- L12 TiCo3, W substitutional on Ti (W_{Ti}), 1 in 8: r²SCAN (remark: doubtful) density of states N(E) averaged over approximately EF ± 0.4 eV 0.771 states/eV per atom, spin polarization ratio near the Fermi energy -82.15 %, total spin magnetic moment of the cell 20.95 Bohr magnetons, maximum local spin moment 1.242 Bohr magnetons
- (100)-oriented monoclinic Sc3Pd7 surface (C2/m), 7.0 Å film: WC work function Φ 3.4 eV